Computed values

| Formula | Symmetry | Functional | Result |
|---|---|---|---|
| FeBAs2O6 | No. 15 | r²SCAN+U+rVV10 | mean atoms-in-molecules (AIM) charge on Fe 1.91 e; mean atoms-in-molecules (AIM) charge on B 2.42 e; mean atoms-in-molecules (AIM) charge on As 1.84 e; mean atoms-in-molecules (AIM) charge on O -1.34 e |
| Ba7Rh2Ag2 | P-1 | r²SCAN | mean atoms-in-molecules (AIM) charge on Ba 0.91 e; mean atoms-in-molecules (AIM) charge on Rh -1.90 e; mean atoms-in-molecules (AIM) charge on Ag -1.27 e |
| Tl4GeSiS6 | No. 1 | r²SCAN+rVV10 | mean atoms-in-molecules (AIM) charge on Tl 0.63 e; mean atoms-in-molecules (AIM) charge on Ge 1.40 e; mean atoms-in-molecules (AIM) charge on Si 2.67 e; mean atoms-in-molecules (AIM) charge on S -1.10 e |
| Rb3Co2F9 | No. 5 | r²SCAN+U | mean atoms-in-molecules (AIM) charge on Rb 0.92 e; mean atoms-in-molecules (AIM) charge on Co 1.95 e; mean atoms-in-molecules (AIM) charge on F -0.74 e |
| Ba2Cd(HPO4)2(H2PO4)2 | P21/c | r²SCAN | mean atoms-in-molecules (AIM) charge on Ba 1.72 e; mean atoms-in-molecules (AIM) charge on Cd 1.47 e; mean atoms-in-molecules (AIM) charge on H 0.67 e; mean atoms-in-molecules (AIM) charge on P 3.87 e; mean atoms-in-molecules (AIM) charge on O -1.52 e |
| ordered Ga0.5Al1.5O3 | No. 148 | r²SCAN | mean atoms-in-molecules (AIM) charge on Ga 2.01 e; mean atoms-in-molecules (AIM) charge on Al 2.59 e; mean atoms-in-molecules (AIM) charge on O -1.63 e |
| TiAgAl | Imma | r²SCAN | mean atoms-in-molecules (AIM) charge on Ti 1.12 e; mean atoms-in-molecules (AIM) charge on Ag -1.68 e; mean atoms-in-molecules (AIM) charge on Al 0.56 e |
| Ga2SiO4F2 | No. 62 | r²SCAN | mean atoms-in-molecules (AIM) charge on Ga 2.13 e; mean atoms-in-molecules (AIM) charge on Si 3.32 e; mean atoms-in-molecules (AIM) charge on O -1.51 e; mean atoms-in-molecules (AIM) charge on F -0.77 e |
| DyMoC2 | No. 62 | r²SCAN | mean atoms-in-molecules (AIM) charge on Dy 1.73 e; mean atoms-in-molecules (AIM) charge on Mo 1.42 e; mean atoms-in-molecules (AIM) charge on C -1.58 e |
| Fe2RhCu | No. 65 | r²SCAN | mean atoms-in-molecules (AIM) charge on Fe 0.46 e; mean atoms-in-molecules (AIM) charge on Rh -0.75 e; mean atoms-in-molecules (AIM) charge on Cu -0.18 e |
| La6Rh4Pd | No. 121 | r²SCAN | mean atoms-in-molecules (AIM) charge on La 1.21 e; mean atoms-in-molecules (AIM) charge on Rh -1.55 e; mean atoms-in-molecules (AIM) charge on Pd -1.04 e |
| Ti3PtN | No. 167 | r²SCAN | mean atoms-in-molecules (AIM) charge on Ti 1.53 e; mean atoms-in-molecules (AIM) charge on Pt -2.63 e; mean atoms-in-molecules (AIM) charge on N -1.96 e |
| Mg2PtGe | No. 11 | r²SCAN | mean atoms-in-molecules (AIM) charge on Mg 1.58 e; mean atoms-in-molecules (AIM) charge on Pt -2.36 e; mean atoms-in-molecules (AIM) charge on Ge -0.81 e |
| ordered CaHg0.75Cd0.25 | No. 166 | r²SCAN | mean atoms-in-molecules (AIM) charge on Ca 1.35 e; mean atoms-in-molecules (AIM) charge on Hg -1.44 e; mean atoms-in-molecules (AIM) charge on Cd -1.09 e |
| Tl2Ge3Cl8 | C2/m | r²SCAN+rVV10 | mean atoms-in-molecules (AIM) charge on Tl 0.77 e; mean atoms-in-molecules (AIM) charge on Ge 1.18 e; mean atoms-in-molecules (AIM) charge on Cl -0.63 e |
| Y6Rh5In | Immm | r²SCAN | mean atoms-in-molecules (AIM) charge on Y 1.60 e; mean atoms-in-molecules (AIM) charge on Rh -1.72 e; mean atoms-in-molecules (AIM) charge on In -0.97 e |
| Rb2NiPu3O12 | P-1 | r²SCAN+U | mean atoms-in-molecules (AIM) charge on Rb 0.92 e; mean atoms-in-molecules (AIM) charge on Ni 1.45 e; mean atoms-in-molecules (AIM) charge on Pu 2.76 e; mean atoms-in-molecules (AIM) charge on O -0.97 e |
| Ca2Rh2In3 | C2/m | r²SCAN | mean atoms-in-molecules (AIM) charge on Ca 1.36 e; mean atoms-in-molecules (AIM) charge on Rh -1.26 e; mean atoms-in-molecules (AIM) charge on In -0.07 e |
| Ba2Cu2UTe5 | No. 12 | r²SCAN+rVV10 | mean atoms-in-molecules (AIM) charge on Ba 1.40 e; mean atoms-in-molecules (AIM) charge on Cu 0.18 e; mean atoms-in-molecules (AIM) charge on U 1.75 e; mean atoms-in-molecules (AIM) charge on Te -0.98 e |
| SrCuMg30O32 | No. 123 | r²SCAN+U | mean atoms-in-molecules (AIM) charge on Sr 1.46 e; mean atoms-in-molecules (AIM) charge on Cu 1.17 e; mean atoms-in-molecules (AIM) charge on Mg 1.74 e; mean atoms-in-molecules (AIM) charge on O -1.72 e |
| La2Ir2Ge2C | C2/m | r²SCAN | mean atoms-in-molecules (AIM) charge on La 1.55 e; mean atoms-in-molecules (AIM) charge on Ir -0.72 e; mean atoms-in-molecules (AIM) charge on Ge -0.35 e; mean atoms-in-molecules (AIM) charge on C -0.96 e |
| HfRhIrGa | No. 119 | r²SCAN | mean atoms-in-molecules (AIM) charge on Hf 1.79 e; mean atoms-in-molecules (AIM) charge on Rh -0.82 e; mean atoms-in-molecules (AIM) charge on Ir -1.40 e; mean atoms-in-molecules (AIM) charge on Ga 0.43 e |
| RbMgAuSe2 | Cmme | r²SCAN+rVV10 | mean atoms-in-molecules (AIM) charge on Rb 0.83 e; mean atoms-in-molecules (AIM) charge on Mg 1.65 e; mean atoms-in-molecules (AIM) charge on Au -0.16 e; mean atoms-in-molecules (AIM) charge on Se -1.16 e |
| CsTlSc2S4 | P-6m2 | r²SCAN | mean atoms-in-molecules (AIM) charge on Cs 0.78 e; mean atoms-in-molecules (AIM) charge on Tl 0.62 e; mean atoms-in-molecules (AIM) charge on Sc 1.89 e; mean atoms-in-molecules (AIM) charge on S -1.30 e |
| Ba3Rh7In2 | R-3m | r²SCAN | mean atoms-in-molecules (AIM) charge on Ba 1.14 e; mean atoms-in-molecules (AIM) charge on Rh -0.62 e; mean atoms-in-molecules (AIM) charge on In 0.45 e |
| Sr2RhPd4Sb3 | No. 115 | r²SCAN | mean atoms-in-molecules (AIM) charge on Sr 1.42 e; mean atoms-in-molecules (AIM) charge on Rh -0.37 e; mean atoms-in-molecules (AIM) charge on Pd -0.60 e; mean atoms-in-molecules (AIM) charge on Sb -0.03 e |
| TlSrSeI | No. 160 | r²SCAN+rVV10 | mean atoms-in-molecules (AIM) charge on Tl 0.54 e; mean atoms-in-molecules (AIM) charge on Sr 1.50 e; mean atoms-in-molecules (AIM) charge on Se -1.27 e; mean atoms-in-molecules (AIM) charge on I -0.77 e |
| Ca2Ir2Ge2C | C2/m | r²SCAN | mean atoms-in-molecules (AIM) charge on Ca 1.41 e; mean atoms-in-molecules (AIM) charge on Ir -0.73 e; mean atoms-in-molecules (AIM) charge on Ge -0.24 e; mean atoms-in-molecules (AIM) charge on C -0.88 e |
| YCu4As2 | No. 136 | r²SCAN | mean atoms-in-molecules (AIM) charge on Y 1.73 e; mean atoms-in-molecules (AIM) charge on Cu 0.06 e; mean atoms-in-molecules (AIM) charge on As -0.99 e |
| Sc4TiCu5 | No. 123 | r²SCAN | mean atoms-in-molecules (AIM) charge on Sc 1.49 e; mean atoms-in-molecules (AIM) charge on Ti 1.19 e; mean atoms-in-molecules (AIM) charge on Cu -1.43 e |
| C9H11BO4 | No. 2 | r²SCAN+rVV10 | mean atoms-in-molecules (AIM) charge on C 0.19 e; mean atoms-in-molecules (AIM) charge on H 0.11 e; mean atoms-in-molecules (AIM) charge on B 2.29 e; mean atoms-in-molecules (AIM) charge on O -1.28 e |
| Sr2MgBiSb | No. 36 | r²SCAN+rVV10 | mean atoms-in-molecules (AIM) charge on Sr 1.40 e; mean atoms-in-molecules (AIM) charge on Mg 1.48 e; mean atoms-in-molecules (AIM) charge on Bi -2.09 e; mean atoms-in-molecules (AIM) charge on Sb -2.19 e |